Calculated properties

- hexagonal La2O3 [P-3m1], Al on La's site next to Zr on La's site, charge +1: DFT (r2SCAN) (remark: such values missed their lab check, which had only other elements) initial-state La 3d ΔBE referenced to the defect-free host (1 atom, distance to defect center 3.1 Å, algebraic minimum over 2 nonequivalent sites at that distance) 0.33 eV, La 3d BE(defective) − BE(pristine), initial state only, single atom, higher-valued of 2 kinds of site at 3.1 Å from the defect centre 0.39 eV, La 3d EB(defective) − EB(pristine) in the initial-state picture for an atom 4.2 Å from the defect centre 0.35 eV, La 3d EB(defective) − EB(pristine) in the initial-state picture for an atom 4.9 Å from the defect centre 0.36 eV
- rhombohedral lanthanum aluminium oxide, complex of substitutional F on the O site and H in an interstitial position, q = 0: DFT (r2SCAN) (remark: such values missed their lab check, which had only other elements) La 3d EB(defective) − EB(pristine) in the initial-state picture for an atom 4.6 Å from the defect centre -0.35 eV, La 3d EB(defective) − EB(pristine) in the initial-state picture for an atom 4.9 Å from the defect centre -0.19 eV